Simulation summary

Compound; Symmetry; Theory; Remark; Formation energy referenced to the Pm-3m phases of CoSi and CoAl [meV/atom]
Co4AlSi3; Im-3m, No. 229; RPA@PBEsol; doubtful: it includes the strain energy of another functional's geometry; -50.70
Co2AlSi; P4/mmm, No. 123; RPA@PBEsol; doubtful: it includes the strain energy of another functional's geometry; -55.09